DFT results

| formula | symmetry | theory | result |
|---|---|---|---|
| La3AgAl | C2/m | DFT-r2SCAN | main component V_zz of the EFG tensor at Ag -3.92 ×10²¹ V/m²; η_Q(Ag) 0.87; main component V_zz of the EFG tensor at Al 0.63 ×10²¹ V/m²; η_Q(Al) 0.54; size of the Al NMR quadrupolar coupling C_Q 2.24 MHz; highest zero-field quadrupole resonance frequency of the Al nuclei 0.639 MHz |
| HfRh3B | Pm-3m | DFT-r2SCAN | main component V_zz of the EFG tensor at Hf 0.00 ×10²¹ V/m²; main component V_zz of the EFG tensor at Rh -3.39 ×10²¹ V/m²; η_Q(Rh) 0.00; main component V_zz of the EFG tensor at B 0.00 ×10²¹ V/m² |